cubic SrTiO3 (Pm-3m) with Sb on 12.5% of the Ti sites (2.1×10²¹ cm⁻³), periodic array of neutral dopants, at the undoped r2SCAN lattice, no spin-orbit coupling
functional: TASK on r²SCAN geometries
remark: not checked against measurements; forms that distort the whole host were lower
height of the Fermi level above the conduction band bottom in the undoped crystal with the same free-electron density and a uniform neutralising background: 0.210 eV

rhombohedral InGaZnO4 (R3m) with As substituting for 11.1% of the Zn (1.4×10²¹ dopants per cm³), structure with Ga and Zn occupying different layers, periodically repeated neutral dopant, undoped r2SCAN lattice parameters, site symmetry 1, scalar-relativistic
functional: r²SCAN
remark: not checked against measurements; another form is close in energy, and other methods may prefer it
height of the Fermi level above the conduction band bottom in the undoped crystal with the same free-electron density and a uniform neutralising background: 1.344 eV

cubic BN (F-43m) doped with Si on 1.56% of the B sites (1.3×10²¹ cm⁻³), periodically repeated neutral dopants, lattice constants fixed at the undoped r2SCAN values, no SOC
functional: TASK on r²SCAN geometries
remark: not checked against measurements
Fermi energy measured from the bottom of the conduction band: 0.501 eV